Simulation summary

Q: What does DFT-r2SCAN give for Ba2Pt4In3Sb [P-4m2]?
A: The EFG asymmetry parameter η at the Ba site is 0.46.

Q: What does DFT-r2SCAN give for CaIrPdSi2 [I-4m2]?
A: The main component V_zz of the EFG tensor at Ir is -10.1 ×10²¹ V/m² and the EFG asymmetry parameter η at the Ir site is 0.00.

Q: What does r2SCAN+U shifted to the HSE06 gap give for CsUCl4 [C2/c]?
A: The index of refraction at 589 nm is 1.48.

Task: estimate the DFT-r2SCAN result for Ba3GaSn2O9 [P-3m1].
Answer: Curie transition temperature 79 K

Task: estimate the r2SCAN + spin-orbit coupling result for Sc4CoNi3 [P4/mmm].
Answer: MAE/V -0.039 MJ/m³ and magnetic anisotropy energy (MAE) -0.030 meV per magnetic atom

Q: What does r2SCAN + spin-orbit coupling give for Ti2CS [P6_3/mmc] (remark: The undoped crystal's own electrons and holes change the coefficient by 10 μV/K or more up to 10²¹ per cm³ at 300 K, up to 10²¹ at 600 K and up to 10²¹ at 900 K, and the second set's often at heavier doping and lower temperature too. Those values hang on the overlap, and on giving electrons and holes the same relaxation time. r2SCAN can close a real gap)?
A: The intrinsic conductivity per unit relaxation time (σ/τ) at T = 300 K is 150 ×10¹⁸ per Ω m s and the intrinsic conductivity per unit relaxation time (σ/τ) at T = 600 K is 160 ×10¹⁸ per Ω m s.

Task: estimate the r2SCAN+U shifted to the HSE06 gap result for K3Ti8O17 [Cm].
Answer: linear absorption coefficient (direct transitions, 589 nm) 9.0 per μm

Task: estimate the HSE06 + spin-orbit coupling result for holes in Ba3Lu2O6 [I4/mmm].
Answer: Seebeck coefficient at 600 K and a carrier concentration of 1e+18 cm⁻³ 791 μV/K, Seebeck coefficient at 600 K and a carrier concentration of 1e+19 cm⁻³ 593 μV/K, Seebeck coefficient at 600 K and a carrier concentration of 1e+20 cm⁻³ 397 μV/K and Seebeck coefficient at 600 K and a carrier concentration of 1e+21 cm⁻³ 219 μV/K

Q: What does r2SCAN+rVV10 with HSE06 band edges give for a Bi2Te2S/GeBi2Te4 heterobilayer?
A: The conduction band offset ΔE_c (positive if lower in GeBi2Te4) is -0.215 eV.

Q: What does r2SCAN + spin-orbit coupling give for Ti3V2Zn [P4/mmm]?
A: The MAE/V is 0.081 MJ/m³ and the magnetic anisotropy energy (MAE) is 0.024 meV per magnetic atom.

Q: What does DFT-r2SCAN give for MgCd2O3 [Cc]?
A: The u_rms(O) along a at 298 K is 0.100 Å, the RMS atomic displacement (O, b axis, 298 K) is 0.098 Å and the square root of the c-axis mean-square displacement (MSD) of O at 298 K is 0.102 Å.

Task: estimate the DFT-r2SCAN result for filled skutterudite CeFe4P12 [Im-3] (at 600 K).
Answer: phononic part of the thermal conductivity 9.7 W m⁻¹ K⁻¹, lattice thermal conductivity κ_L for 100 nm grains 7.1 W m⁻¹ K⁻¹ and lattice component of thermal diffusivity 3.4 mm²/s